Calculated properties

ZrNiSi [P4/nmm], Cu substituting for Ni, 1 in 8; BLYP (remark: doubtful: it includes the strain energy of another functional's geometry); substitution energy E_sub 0.6 eV
Mn7Co [#225], Ga_Co, on 1 of 4 sublattice sites; DFT-r2SCAN (remark: doubtful: it includes the strain energy of another functional's geometry); substitution energy E_sub -8.7 eV
LaCo3CuC [#191], P_C, on 1 of 6 sublattice sites; DFT-HSE06; substitution energy E_sub -1.3 eV
CuAl2-type Ta2Ni, Bi_Ta, on 1 of 16 sublattice sites; DFT-r2SCAN; substitution energy E_sub 1.7 eV
Ga5AlPSb5 [#1], As_Sb (site 5 of 5), on 1 of 10 sublattice sites; DFT-PBEsol; substitution energy E_sub -0.5 eV
NbMo2Se4Te2, W_Mo (next to 6 Se) in a sheet, on 1 of 6 sublattice sites; DFT-r2SCAN (remark: doubtful: the cells may differ in a second way, such as a distortion that only some of them made, so their differences needn't come from the stated change); substitution energy E_sub 0.3 eV
TaS2 [R-3m], W substituting for Ta, 1 in 8; r2SCAN+rVV10; substitution energy E_sub 1.9 eV
Rh3Ga2Al2 [R-3m], Zn substituting for Al, 1 in 8; PET-MAD-S 1.6 (machine-learned potential); substitution energy E_sub 1.0 eV
Cd2ZnSe3 [P31m], S substituting for Se (next to 3 Cd and 1 Zn), 1 in 18; PET-OMat-S (machine-learned potential); substitution energy E_sub -0.1 eV
Ag4Al5 [P-1], Li substituting for Ag (site 1 of 2), 1 in 16; DFT-HSE06 (remark: doubtful: it includes the strain energy of another functional's geometry); substitution energy E_sub -0.4 eV
Zr3IrRhAuZn3 [#143], In_Ir, on 1 of 6 sublattice sites; N12 (remark: doubtful: it includes the strain energy of another functional's geometry); substitution energy E_sub 1.5 eV
SiO2 [#36], N_O (site 2 of 5), on 1 of 16 sublattice sites; DFT (LDA) (remark: doubtful: it includes the strain energy of another functional's geometry); substitution energy E_sub 5.6 eV
W3MoSe8 [#187], S_Se (site 4 of 4), on 1 of 24 sublattice sites; rev-vdW-DF2; substitution energy E_sub -0.6 eV
Ta4CuGa [#97], Ni_Cu, on 1 of 4 sublattice sites; DFT-PBEsol; substitution energy E_sub -0.6 eV
Mg2ScBiO6 [#146], Sn_Bi, on 1 of 4 sublattice sites; mBEEF (remark: doubtful: it includes the strain energy of another functional's geometry); substitution energy E_sub -0.6 eV
MoVSe2Te2 [#156], W_Mo, on 1 of 4 sublattice sites; MACE-MPA-0 (machine-learned potential) (remark: doubtful: it includes the strain energy of another functional's geometry); substitution energy E_sub 0.5 eV
Ru2PtAl3 [#65], Ni_Al (14-fold site), on 1 of 12 sublattice sites; MACE-MPA-0 (machine-learned potential); substitution energy E_sub 2.2 eV
TiNb2 [#139], Ta_Ti, on 1 of 9 sublattice sites; DFT-HSE06; substitution energy E_sub -0.2 eV
rocksaline MgMoN2, Na_Mg, on 1 of 8 sublattice sites; MACE-MPA-0 (machine-learned potential); substitution energy E_sub 1.8 eV
chalcopyrite AgAlSe2, Ru_Ag, on 1 of 10 sublattice sites; r2SCAN+D3(BJ) (remark: doubtful: it includes the strain energy of another functional's geometry); substitution energy E_sub 2.2 eV
B4PAsSb2 [Pmm2], N substituting for As, 1 in 8; PET-OMAD-S (machine-learned potential); substitution energy E_sub 1.0 eV
Au3NbTe4 [#215], Pb_Au, on 1 of 12 sublattice sites; mBEEF; substitution energy E_sub 1.9 eV
Ta2Si [#140], Cd_Ta, on 1 of 16 sublattice sites; r2SCAN+rVV10; substitution energy E_sub 2.5 eV
h-BN [P63/mmc], Zn substituting for B, 1 in 24; r2SCAN+rVV10; substitution energy E_sub 6.7 eV